r2SCAN predicts that Pb$_{2}$Si$_{4}$C$_{5}$Ge in Cm has a mean distance from Pb to its 4 nearest neighbours of 2.327 Å.